gaseous HOF, name: hypofluorous acid by binary-encounter-Bethe (BEB) theory on G0W0 levels//ωB97X-D3(BJ) (remark: not checked against measurements) -> total electron-impact ionization cross section at 15 eV 0.0821 Å², total electron-impact ionization cross section at 20 eV 0.499 Å², total electron-impact ionization cross section at 30 eV 1.50 Å², total electron-impact ionization cross section at 50 eV 2.61 Å², total electron-impact ionization cross section at 70 eV 3.09 Å², total electron-impact ionization cross section at 100 eV 3.30 Å²